Calculated properties

Formula	Symmetry	Method	Wavenumber of the highest-lying longitudinal polar phonon [cm^-1]
As2Te2O9	Cc	r2SCAN meta-GGA	902